Simulation summary

At the HSE06+D3(BJ) level, the Tl_i^0 defect in Au3O6Tl (C2/m) (simulation box of 30 atoms) shows a theoretical widest gap near the Fermi level of 1.835 eV and a theoretical gap between filled and empty levels of 0.000 eV.
At the SevenNet-l3i5 (machine-learned potential) level, the (110) surface of TaO (Pm-3m) (6.9 Å film) shows a surface energy of 2.44 J/m2.
According to HSE, the (11-20) surface of SnGe4Se2Te3 (R3m) (4.1 Å film) has an ionization energy of 5.04 eV.
According to r²SCAN, a (100) film of MoCo2Pt (about 7 Å thick, with Rh for the outermost Co) has a density of states within about 0.2 eV of the Fermi level of 0.869 states/eV per atom, a spin polarisation near the Fermi level of -21.54 % and a largest spin moment on one atom of 1.781 μB.
At the r²SCAN level, Cs2SiH6 (P-3m1) shows a lattice constant a of 5.832 Å and a lattice constant c of 4.911 Å.
According to r²SCAN, the AlRh5Ti4 (110) surface (P4/mmm) (slab thickness = 6.2 Å) has a density of states within about 0.2 eV of the Fermi level of 0.804 states/eV per atom.
According to SG4, the PRh3Y (100) surface (I4mm) (slab thickness = 5.9 Å) (remark: doubtful: it includes the strain energy of another functional's geometry) has a surface energy of 1.98 J/m2.
According to HSE, Au2NiPdSn4 (P2/m) has a density of states within about 0.4 eV of the Fermi level of 0.305 states/eV per atom.
According to MACE-MPA-0+D3(BJ) (machine-learned potential), the NNb (110) surface (I41md) (slab thickness = 7.1 Å) has a surface energy of 3.32 J/m2.
At the PBEsol+DMFT level, the v_Au^0 defect in AuPd (Pmma) (simulation box of 32 atoms) shows a largest lasting moment of a d shell in the paramagnet of 0.066 μB and a largest instantaneous moment of a d shell of 0.644 μB.
At the HSE level, the Mg3Pt7 (100) surface (C2/m) (slab thickness = 13.9 Å) shows a density of states within about 0.2 eV of the Fermi level of 0.475 states/eV per atom.
At the r²SCAN level, AgBr5ClCs2Cu (I4mm) shows an onset of strong absorption (10 per μm) of 0.250 eV, a reflectance at 589 nm of 16.72 %, a refractive index at 589 nm of 1.345, an extinction coefficient at 589 nm of 0.981, a refractive index at 193 nm of 2.134 and an extinction coefficient at 193 nm of 0.439.